Simulation summary

formula & symmetry & case & expt. & theory & remark & result \\
\hline
Fe3Al2 & Fdd2 & -2.4% biaxial strain in the (010) plane, other dimensions held & - & DFT-PBEsol & - & calculated energy gap 0.0 eV \\
SiO2 & P1 & - & SiO2 (phase not stated): band gap 8.8 eV & DFT-PBEsol & doubtful: it relaxed to a cell whose proportions differ from the given one's by over 8% & calculated energy gap 5.8 eV \\
Sr$_{2}$GeO$_{2}$S$_{2}$ & C2/m, monoclinic & - & - & PBEsol+D3 & without LO-TO splitting & highest Γ-point phonon frequency 659 cm⁻¹ \\
ZnCo$_{2}$Lu$_{3}$ & P4/mmm, tetragonal & - & - & DFT-PBEsol & without LO-TO splitting & highest Γ-point phonon frequency 176 cm⁻¹ \\
Ti2InN & P63/mmc & +1.5% biaxial strain in the (0001) plane & - & PET-OMAD-S (machine-learned potential) & - & atomic volume 14 Å³/atom \\
IrGe$_{4}$ & P3$_{1}$21, trigonal & - & - & SevenNet-l3i5 (machine-learned potential) & - & atomic volume 18 Å³/atom \\
Al$_{3}$Pu & Pm-3m, cubic & - & - & mBEEF & - & density of states N(E) averaged over approximately E$_{F}$ ± 0.4 eV 0.988 states/eV per atom; maximum site-projected spin moment 5.418 μ_B \\
HgCd$_{2}$S$_{3}$ & I4/mmm, tetragonal & - & - & DFT-PBEsol & - & E$_{f}$ -0.4 eV/atom \\
Ge2SeTe & Pmn21 & - & - & evGW0@PBEsol & - & calculated energy gap 0.7 eV \\
C2H3P & Cmc21 & - & - & HSE06+D3 & - & unit-cell edge length b 5.744 angstrom; lattice constant c 9.179 angstrom; calculated density 1.118 g/cc; avg. NN distance r$_{NN}$ 1.227 angstrom; shortest P–X distance (X in the first shell) 1.538 angstrom; maximum first-shell P–neighbour separation r$_{max}$ 1.538 angstrom \\
Nb$_{6}$TaZr & Amm2, orthorhombic & - & - & DFT (r2SCAN) & - & unit cell dimension a 4.640 angstrom; unit-cell edge length b 6.724 angstrom; lattice constant c 9.528 angstrom; calculated density 9.267 g/cc; avg. NN distance r$_{NN}$ 2.839 angstrom \\
AlCrLa$_{2}$O$_{6}$ & P4/mmm, tetragonal & - & - & DFT (r2SCAN) & not the ground state & E$_{f}$ -3.4 eV/atom \\
Mn$_{3}$Ge & P6$_{3}$/mmc, hexagonal & under 8 GPa & Mn3Ge (hexagonal, P63/mmc) at ambient pressure: ordered moment 2 μB (for Mn, neutron diffraction) & SOGGA & - & density of states N(E) averaged over approximately E$_{F}$ ± 0.2 eV 1.293 states/eV per atom; spin polarization P close to the Fermi level 54.55 %; maximum site-projected spin moment 1.369 μ_B \\
1T-tantalum diselenide & P-3m1, trigonal & - & TaSe2 (phase not stated): bulk modulus 44 GPa & BEEF-vdW & - & bulk modulus K 20 GPa \\
RhFeNb$_{6}$ & Pm-3, cubic & - & - & hybrid DFT (HSE06) & - & E$_{f}$ 0.0 eV/atom \\
SnAl$_{2}$Te & I-42d, tetragonal & - & - & DD-r2SCANH & - & calculated energy gap 1.7 eV \\
InLi$_{2}$Ce & P4/mmm, tetragonal & +4.5% [001]/[100] shear strain & - & DFT-PBEsol & - & density of states N(E) averaged over approximately E$_{F}$ ± 0.2 eV 1.514 states/eV per atom; mean carrier speed at the Fermi energy 2.062 10⁵ m/s; E$_{strain}$ 4.186 meV per atom; shear component of the stress tensor 1.455 GPa \\
CuAg$_{5}$ & P4/mmm, tetragonal & - & - & hybrid DFT (HSE06) & doubtful: it includes the strain energy of another functional's geometry & E$_{f}$ 0.0 eV/atom \\
Co2Nb3Ge4 & C2/m & - & - & BEEF-vdW & - & magnetization M 0.1 μB/atom \\
CrSnInCl$_{6}$ & P3, trigonal & +3% [1-100]/[11-20] shear strain & - & rVV10 & doubtful & conduction-band effective mass 1.74 m₀ \\
C$_{8}$H$_{24}$N$_{6}$NiO$_{4}$ & P-1, triclinic & - & - & LDA+U & doubtful & conduction-band effective mass 6.83 m₀ \\
InKS & Cmcm, orthorhombic & - & - & DFT-PBEsol & without LO-TO splitting & highest Γ-point phonon frequency 273 cm⁻¹ \\
Al$_{12}$Cu$_{2}$LaSr & I4/mmm, tetragonal & - & - & GAM & - & density of states N(E) averaged over approximately E$_{F}$ ± 0.4 eV 0.332 states/eV per atom \\
AlGaB$_{6}$N$_{8}$ & Pmm2, orthorhombic & under 1 GPa & - & GFN1-xTB (tight binding) & - & atomic volume 11 Å³/atom \\
CsKTeF6 & P312 & - & - & BEEF-vdW & - & atomic volume 25 Å³/atom \\
GaTlIr$_{2}$Fe$_{2}$Hf$_{2}$ & P-4m2, tetragonal & - & - & DFT (r2SCAN) & - & calculated energy gap 0.0 eV \\
BaLuCuFeO5 & P4mm & +1.5% uniaxial strain along [110], other dimensions held & - & DFT-PBEsol & not the ground state & magnetization M 0.5 μB/atom \\
Ni$_{4}$Fe$_{3}$Hf$_{2}$ & C2/m, monoclinic & - & - & PET-OMat-S (machine-learned potential) & - & bulk modulus K 150 GPa \\
SrCdYTaO6 & F-43m & on the lattice of SrMgYTaO6 & - & SCAN & - & conduction-band effective mass 0.71 m₀ \\
iridium dioxide & Pa-3, cubic & - & - & HSE12+SOC & - & density of states N(E) averaged over approximately E$_{F}$ ± 0.4 eV 0.402 states/eV per atom \\
Sn$_{2}$Pb$_{3}$Se$_{5}$ & I4/mmm, tetragonal & under biaxial strain of -0.5% in the (001) plane & - & MACE-MPA-0 (machine-learned potential) & - & E$_{strain}$ 0.521 meV per atom; average of the two in-plane principal stresses (tension taken as positive) -0.581 GPa \\
SnCa$_{2}$Se$_{4}$ & Cmmm, orthorhombic & - & - & DFT-PBEsol & - & lowest optical phonon frequency at Γ (imaginary shown as negative) 58.57 cm⁻¹; E$_{onset}$ (α = 10 μm⁻¹) 2.018 eV; reflectance R at λ = 589 nm 25.34 %; refractive index at 589 nm 2.928; extinction coefficient k at 589 nm 0.506; refractive index at 193 nm 1.645 \\